{"compound": "HfO₈SiZr₂", "space_group": "Cmmm", "system": "neutral hafnium-site vacancy, calculated in a cell of 48 atoms", "method": "PBE", "calculated widest gap near the Fermi level [eV]": 2.316, "calculated gap between filled and empty levels [eV]": 0.000}